Calculated properties

one Se atom on free-standing monolayer 1H-WSe2 with two Se vacancies, one in each face and as close as they can be, at the transition state for passing through by r2SCAN+rVV10 (remark: bonds of the sheet break open; changing places with one of the sheet's atoms may be far easier) → harmonic wavenumber ν̃ of the highest-frequency guest mode (rigid membrane) 294 cm^-1, 2nd largest harmonic wavenumber from the guest-only partial Hessian (sheet frozen) 293 cm^-1